Computed values

rev-vdW-DF2 gives an adatom of O on free-standing monolayer h-BN (remark: not checked against measurements) a binding energy of the free neutral atom to the sheet (positive if bound) of 1.96 eV.

rev-vdW-DF2 predicts that Si adsorbed on free-standing single-layer 2H-WSe₂ (remark: not checked against measurements) has a binding energy of the free neutral atom to the sheet (positive if bound) of 1.20 eV.

r2SCAN+rVV10 gives C adsorbed on free-standing single-layer 2H-MoS₂ (remark: the same atoms are lower as another defect; not checked against measurements) a binding energy of the free neutral atom to the sheet (positive if bound) of 2.28 eV.

r2SCAN+rVV10 gives copper interstitial embedded in the layer of an unsupported 2H-MoTe₂ monolayer (remark: not checked against measurements) a binding energy of the free neutral atom to the sheet (positive if bound) of 2.17 eV.

rev-vdW-DF2 predicts that interstitial Co inside the layer in free-standing monolayer 2H-MoSe2 (remark: the same atoms are lower as another defect; not checked against measurements) has a binding energy of the free neutral atom to the sheet (positive if bound) of 2.16 eV.

rev-vdW-DF2 predicts that an adatom of Se on free-standing monolayer 2H-WS2 (remark: not checked against measurements) has a binding energy of the free neutral atom to the sheet (positive if bound) of 1.48 eV.

r2SCAN+rVV10 gives interstitial Co inside the layer in free-standing monolayer 1T-SnS2 (remark: the same atoms are lower as another defect; not checked against measurements) a binding energy of the free neutral atom to the sheet (positive if bound) of 3.28 eV.

rev-vdW-DF2 gives Na adatom on freestanding monolayer 1T-HfS₂ (remark: depends on the cell's size; not checked against measurements) a binding energy of the free neutral atom to the sheet (positive if bound) of 2.33 eV.

HSE06 gives Se adatom on freestanding monolayer 1T-PtSe₂ (remark: depends on the cell's size; not checked against measurements) a binding energy of the free neutral atom to the sheet (positive if bound) of 1.65 eV.

rev-vdW-DF2 predicts that the intralayer interstitial Se_i in unsupported monolayer InSe (remark: its spin or shape changed in this method; not checked against measurements) has a binding energy of the free neutral atom to the sheet (positive if bound) of 2.63 eV.

r2SCAN+rVV10 predicts that Ti adatom on freestanding monolayer 1T-ZrS₂ (remark: not checked against measurements) has a binding energy of the free neutral atom to the sheet (positive if bound) of 4.70 eV.

HSE06 predicts that an adatom of Sb on free-standing monolayer 1T-SnSe2 (remark: depends on the cell's size; not checked against measurements) has a binding energy of the free neutral atom to the sheet (positive if bound) of 1.48 eV.

rev-vdW-DF2 gives the S adatom on the Se side of free-standing monolayer Janus 2H-WSSe (remark: the same atoms are lower as another defect; not checked against measurements) a binding energy of the free neutral atom to the sheet (positive if bound) of 1.71 eV.

HSE06 gives Na adatom on free-standing monolayer phosphorene (remark: depends on the cell's size; not checked against measurements) a binding energy of the free neutral atom to the sheet (positive if bound) of 1.19 eV.

rev-vdW-DF2 gives an adatom of O on free-standing monolayer 2H-WTe2 (remark: the same atoms are lower as another defect; not checked against measurements) a binding energy of the free neutral atom to the sheet (positive if bound) of 3.08 eV.

r2SCAN+rVV10 gives Ti adatom on freestanding monolayer 1T-ZrSe₂ (remark: depends on the cell's size; not checked against measurements) a binding energy of the free neutral atom to the sheet (positive if bound) of 4.39 eV.